According to HLE17, tetragonal Y3Sc2GaN6 [P4/mmm, #123] has a calculated direct band gap of 0.717 eV.